Simulation summary

Compound  Space group  Case  Functional  Remark  Isotropic HFCC of ²⁹Si [MHz]  Anisotropic HF interaction constant b for ²⁹Si (defined by A∥ = a + 2b) [MHz]
polar orthorhombic hafnium(IV) oxide  Pca2$_1$, #29  complex of C incorporated on the O sublattice and Si incorporated on the Hf sublattice, charge -1, spin 1/2, on the O site with 4 Hf at a mean 2.18 Å, about C1 symmetry, nucleus: Si with 3 O at 1.68 to 1.74 Å and 1 C at 1.86 Å, part of the defect, 1.86 Å from the atom with the most spin  PBEsol on HSE06 geometries  this charge is never the stable one; the electron may be partly the host's own; the isotropic part lacks core polarization  40.7  -1.00
4H-SiC  P63mc  Se on C's site, 4H polytype, charge +1, spin 1/2, on the hexagonal site of C, about Cs symmetry, nucleus: Si with 4 C at 1.87 to 1.90 Å, 3.14 Å from the atom with the most spin, mean of 2 alike  DD-PBE0 on HSE06 geometries  rough, as it's sensitive to the k-mesh; the isotropic part lacks core polarization  -20.5  -1.31
α-quartz silicon(IV) oxide  -  complex of Al incorporated on the Si sublattice and Ga incorporated on the Si sublattice, charge -1, spin 1/2, about C1 symmetry, nucleus: Si with 4 O at 1.58 to 1.63 Å, 3.67 Å from the atom with the most spin  DD-PBE0 on HSE06 geometries  the isotropic part lacks core polarization  0.77  -0.29
beta-trisilicon tetranitride  P6$_3$/m, #176  complex of C incorporated on the N sublattice and a Si-on-N antisite, charge +1, spin 1/2, on the N site with 3 Si at a mean 1.73 Å and the N site with 3 Si at a mean 1.73 Å, about C1 symmetry, nucleus: Si with 3 N at 1.69 to 1.70 Å and 1 Si at 2.32 Å, 2.32 Å from the atom with the most spin  DD-PBE0 on HSE06 geometries  this charge is never the stable one; the isotropic part lacks core polarization  -97.7  -22.8
diamond cubic Si  Fd-3m  B on Si's site next to Se on Si's site, charge 0, spin 1/2, about Cs symmetry, nucleus: Si with 4 Si at 2.36 to 2.37 Å, 8.09 Å from the atom with the most spin  PBEsol on HSE06 geometries  probably depends on the cell's size; the isotropic part lacks core polarization  -14.9  -0.30
zircon-type hafnium(IV) silicate  -  complex of La incorporated on the Hf sublattice and Y incorporated on the Hf sublattice, charge 0, spin 1, about C1 symmetry, nucleus: Si with 4 O at 1.60 to 1.62 Å, 6.25 Å from the atom with the most spin  DD-PBE0 on HSE06 geometries  the defect's images may have set the spin's place; the isotropic part lacks core polarization  15.8  -0.17
alpha-Al2O3  R-3c  Si on Al's site next to Zr on Al's site, charge +1, spin 1/2, about C1 symmetry, nucleus: Si with 6 O at 1.69 to 1.91 Å, part of the defect, 3.31 Å from the atom with the most spin  PBEsol on HSE06 geometries  this charge is never the stable one; the isotropic part lacks core polarization  -112  -1.88
zircon-type ZrSiO$_4$  -  complex of F incorporated on the O sublattice and an O monovacancy, charge -2, spin 1/2, about Cs symmetry, nucleus: Si with 4 O at 1.63 to 1.67 Å, 2.8 Å from the atom with the most spin  r2SCAN on HSE06 geometries  the isotropic part lacks core polarization  4.17  0.58
zinc-blende SiGe  F-43m  interstitial vanadium (V, which isn't a vacancy), an ordered alloy, charge 0, spin 1/2, about C3v symmetry, nucleus: Si with 4 Ge at 2.40 Å, 8.21 Å from the atom with the most spin, mean of 6 alike  DD-PBE0 on HSE06 geometries  the ground state is unsure; the isotropic part lacks core polarization  3.65  0.10
sinoite (disilicon dinitride oxide)  -  Co incorporated on the Si sublattice, charge -2, spin 3/2, about C1 symmetry, nucleus: Si with 1 O at 1.56 Å and 3 N at 1.74 to 1.75 Å, 3.13 Å from the atom with the most spin  DD-PBE0 on HSE06 geometries  the isotropic part lacks core polarization  -4.27  -0.56